compound & symmetry & system & functional & remark & result \\
\hline
Cs3DyS6Tb2 & C2/m, No. 12 & H_i & HSE06 hybrid DFT & 4f levels left out & (−/+) defect level above the top of the valence band 2.09 eV; (−/+) defect level below the bottom of the conduction band 0.90 eV \\
β-gallium sesquioxide & C2/m, No. 12 & N_O-Be_Ga & HSE06 hybrid DFT & - & (2−/−) defect level above the top of the valence band 3.32 eV; (2−/−) defect level below the bottom of the conduction band 0.86 eV \\
Mg4ZnO5 & C2/m & interstitial H & r2SCAN with HSE06 band edges & - & (−/+) defect level above the top of the valence band 4.32 eV; (−/+) defect level below the bottom of the conduction band 1.08 eV \\
wurtzite-stannite Cu2GeHgS4 & - & Mg_Cu & HSE06 hybrid DFT & further charges may be stable & (0/+) defect level above the top of the valence band 1.18 eV; (0/+) defect level below the bottom of the conduction band 0.01 eV \\